DFT results

1. Mn₂Ni₂N (Cmmm, No. 65): PET-OMat-S (machine-learned potential) mean atomic volume 10.7 Å3/atom